DFT results

MACE-MPA-0 (machine-learned potential) gives CaMg3H4N4 in P2 (remark: without LO-TO splitting) a highest zone-center phonon of 3133 cm⁻¹.